Calculated properties

tetragonal BaSr3AsBiO (I4mm, no. 107) | WC (remark: doubtful: it includes the strain energy of another functional's geometry) | formation energy referenced to the I4mm phases of Sr4AsBiO and Ba4AsBiO -12.14 meV per atom